According to r2SCAN shifted to the HSE06 gap, tetragonal Pb2ZnF6 (space group P42/ncm) has an onset of direct absorption at 1 per μm of 6.76 eV, a calculated onset above band gap of 0.88 eV, an onset of direct absorption at 10 per μm of 7.00 eV, a direct absorption at 589 nm of 0.00 per μm and an efficiency of an ideal solar cell 0.5 μm thick by direct absorption of 0.0 %.

At the r2SCAN+rVV10 level, rhombohedral ordered K0.5Li0.5HgCl3 (space group R-3) shows an electron mass (in the ab plane) of 0.55 m_e and an electron mass (along c) of 0.98 m_e.

At the r2SCAN+rVV10 level, triclinic C34H22F4 (space group P-1) shows a mean electron effective mass of 1.60 electron masses.

According to r2SCAN meta-GGA, Rh12IrPt3 (space group P4/mmm) has an interband ε2 (0.5 eV) of 120, an interband ε2 (0.75 eV) of 72, an interband ε2 (1 eV) of 58, an interband ε2 (1.25 eV) of 50, an interband ε2 (1.5 eV) of 44 and an interband ε2 (2 eV) of 29.

According to r2SCAN meta-GGA, orthorhombic LaIn (space group Pmma) has a width of hyperbolic range of 0.00 eV and a mean interband ε2 from 800 to 2500 nm of 44.

At the r2SCAN meta-GGA level, hexagonal SrZnPoO (space group P63mc) shows an electron density of states mass of 0.14 m_e, an effective density of conduction states at 300 K of 1.3e+18 per cm³, a distance to the next conduction band of 0.72 eV, a hole mass of 0.62 m_e, a hole density of states mass of 1.5 m_e and an effective density of valence states at 300 K of 4.7e+19 per cm³.

According to r2SCAN shifted to the HSE06 gap, orthorhombic KCdPO4 (space group Cmcm) has a refractive index at 589 nm (along a) of 1.69, a refractive index at 589 nm (along b) of 1.73 and a refractive index at 589 nm (along c) of 1.71.

According to r2SCAN+rVV10, monoclinic C7H3AgN2O6 (space group P21/c) has an electrons per atom (filled shells, Ag 4d) of 9.8, a band centre from the valence band top (filled shells, Ag 4d) of -1.78 eV, an electrons per atom (filled shells, C 2p) of 2.5, a band centre from the valence band top (filled shells, C 2p) of -5.79 eV, an electrons per atom (filled shells, O 2p) of 4.5 and a band centre from the valence band top (filled shells, O 2p) of -4.26 eV.

At the r2SCAN meta-GGA level, hexagonal LaNi3Cu2 (space group P6/mmm) shows a shear modulus of 55.0 GPa, a Young's modulus of 145 GPa, a Poisson ratio of 0.32, a density of 8.47 g/cm³, a hydrostatic bulk modulus of 136 GPa and a universal anisotropy index of 0.13.

According to r2SCAN meta-GGA, Sr2TiGeO6 (space group Fm-3m) has an electrons per atom (filled shells, Ti 3d) of 2.0, a band centre from the valence band top (filled shells, Ti 3d) of -3.43 eV, an electrons per atom (filled shells, Ge 4s) of 0.6, a band centre from the valence band top (filled shells, Ge 4s) of -7.74 eV, an electrons per atom (filled shells, Ge 4p) of 0.9 and a band centre from the valence band top (filled shells, Ge 4p) of -4.86 eV.

At the r2SCAN meta-GGA level, perovskite LuGaO3 shows a field gradient Vzz (Lu) of -19.4 ×10²¹ V/m², a field gradient's asymmetry (Lu) of 0.50, a quadrupole coupling size (Lu) of 1634 MHz, a highest NQR line (Lu) of 341 MHz, a field gradient Vzz (Ga) of 1.71 ×10²¹ V/m² and a field gradient's asymmetry (Ga) of 0.83.

According to r2SCAN meta-GGA, orthorhombic MgRuGa (space group Amm2) has an interband ε2 (0.5 eV) of 18, an interband ε2 (0.75 eV) of 21, an interband ε2 (1 eV) of 20, an interband ε2 (1.25 eV) of 18, an interband ε2 (1.5 eV) of 17 and an interband ε2 (2 eV) of 17.

According to r2SCAN+rVV10, Sr5Bi2OS (space group P4/mmm) has a mean Bader basin volume (Sr) of 20.6 Å³, a mean Bader basin volume (Bi) of 56.7 Å³, a mean Bader basin volume (O) of 17.1 Å³ and a mean Bader basin volume (S) of 46.1 Å³.

At the r2SCAN+rVV10 level, monoclinic C14H10N2O9Zn (space group C2/c) shows a nearest neighbours (H–O) of 0.98 Å, a nearest neighbours (H–C) of 1.08 Å, a nearest neighbours (C–O) of 1.22 Å, a nearest neighbours (N–C) of 1.33 Å, a nearest neighbours (C–C) of 1.38 Å and a nearest neighbours (Zn–O) of 1.94 Å.

At the r2SCAN+rVV10 level, C6H8CdN10O4 (space group C2/c) shows a shear modulus of 7.7 GPa, a Young's modulus of 20.6 GPa, a Poisson ratio of 0.34, a density of 2.23 g/cm³, a hydrostatic bulk modulus of 18.0 GPa and a universal anisotropy index of 2.5.

At the r2SCAN+U level, Bi2MnTiO6 (space group Pm) shows an electron density of states mass of 0.44 m_e, an effective density of conduction states at 300 K of 7.4e+18 per cm³, a distance to the next conduction band of its spin of 0.83 eV, a hole mass of 9.0 m_e, a hole density of states mass of 9.1 m_e and an effective density of valence states at 300 K of 6.9e+20 per cm³.